Simulation summary

SevenNet-l3i5 (machine-learned potential) predicts that V₆InSn in Pm3̄, #200 has a polycrystalline shear modulus in the Voigt-Reuss-Hill approximation of 32.85 GPa, a modulus of elasticity (Hill average) of 92.10 GPa, a C11 of 207.1 GPa, a C12 of 130.6 GPa, a C44 of 29.69 GPa and a Poisson's ratio (Hill) of 0.402. DFT-PBEsol predicts that VNi₃AlGa in P4mm, #99 has an average DOS within approximately ±0.2 eV of the Fermi level of 0.819 states/eV per atom. DFT (LDA) gives SrCuSeF in P4/nmm, #129 a polycrystalline shear modulus in the Voigt-Reuss-Hill approximation of 33.22 GPa, a modulus of elasticity (Hill average) of 87.26 GPa, a C11 of 149.8 GPa, a C12 of 38.88 GPa and a C13 of 59.61 GPa. DFT (LDA) gives CuY2PSe2 in I-4m2 a cell volume per atom of 26.5 Å³ per atom. r2SCAN+D3(BJ)-ATM predicts that C₇H₄BrNSe in P2₁, #4 (remark: doubtful) has a directionally averaged hole effective mass (harmonic mean) of 3.953 m_0. DFT-r2SCAN gives Mg4SnSiO8 in P3m1 (-1% uniaxial strain along [1-100]) a cell parameter a of 5.978 Å, a lattice parameter c of 5.017 Å, a ρ_calc of 3.947 g/cm3, a mean nearest-neighbour distance of 1.855 Å, a shortest center-to-vertex distance in the O coordination polyhedron of 1.645 Å and a longest O bond length in the first coordination shell of 2.126 Å. DFT-HSE06 predicts that MgPb₄S₅ in R3̄m, #166 has a calculated band-gap energy of 0.77 eV. DFT-PBEsol gives TaW₆Al in P4/mmm, #123 a cell volume per atom of 15.8 Å³ per atom. SCAN predicts that anti-CdCl2-type Cs2O in R-3m has a formation energy per atom of -1.16 eV atom⁻¹. As measured, Cs2O (R-3m) has a formation enthalpy of -346 kJ/mol (hexagonal, 298 K). SCAN gives Sr₂PdCd in P4/mmm, #123 a formation energy per atom of -0.47 eV atom⁻¹. PBEsol+D3 gives Mg₃Cd₃S₄Se₂ in P3m1, #156 (+1.5% isotropic strain within the (0001) plane) an electron band mass of 0.17 m_0. DFT-r2SCAN predicts that Ni5CuP in P4/mmm has a ρ_calc of 8.310 g/cm3, a mean nearest-neighbour distance of 2.292 Å, a cell parameter a of 3.549 Å, a lattice parameter c of 6.156 Å and a mean radius of the first coordination shell around the nickel site of 2.386 Å. r2SCAN+D3(BJ) predicts that Hf₃S₅Se in Cm, #8 (under +2.25% shear between [010] and [100]) (remark: doubtful) has an electron band mass of 0.59 m_0. r2SCAN+rVV10 predicts that HfMo₂Se₂Te₄ in P3m1, #156 has a cell volume per atom of 26.3 Å³ per atom. MS-PBEl predicts that Ba₂SrSn₂O₇ in I4/mmm, #139 (external pressure of 10 GPa) has an electron band mass of 0.38 m_0. DFT-PBEsol gives CsRbK₂Cl₄ in P2/m, #10 a lowest zone-center optical phonon frequency (negative if imaginary) of 42.12 cm-1, an average high-frequency dielectric constant of 2.433, an onset of the high-absorption region (α ≥ 10/μm) of 5.892 eV, an optical reflectivity at a wavelength of 589 nm of 6.315 %, an optical constant n at 589 nm of 1.671 and a k at 589 nm of 0.000. DFT-PBEsol gives Sr2In in P-62m a polycrystalline shear modulus in the Voigt-Reuss-Hill approximation of 9.81 GPa, a modulus of elasticity (Hill average) of 25.73 GPa, a C11 of 36.53 GPa, a C12 of 16.35 GPa, a C13 of 19.67 GPa and a C33 of 23.76 GPa. DFT-HSE06 gives Sr₄MgO₅ in I4/mmm, #139 a calculated band-gap energy of 4.63 eV. GW (G0W0 from HSE06) predicts that Rb2SrSn2S4 in C2/m (+2% biaxial strain in the (001) plane) has a calculated band-gap energy of 2.00 eV. PBEsol+SOC gives EuCuBi in P6₃/mmc, #194 a largest local magnetic moment (spin contribution) of 6.546 μ_B and a largest absolute orbital contribution to an atom's magnetic moment of 0.287 μ_B. DFT-PBEsol gives Lu₂TaNbO₈ in P2, #3 (cell parameters taken from Gd₂TaNbO₈) a median of the optical transition energies of 7.875 eV. DFT-PBEsol gives GdVO₄ in P4/nbm, #125 a magnetic moment per atom of 1.17 Bohr magnetons per atom. DFT-r2SCAN gives Ba₃Zr₂O₇ in Immm, #71 (cell parameters taken from Ba₃Ti₂O₇) (remark: doubtful) a directionally averaged hole effective mass (harmonic mean) of 1.522 m_0. DFT-PBEsol gives LiCoN in Pmn2₁, #31 a formation energy per atom of -0.40 eV atom⁻¹.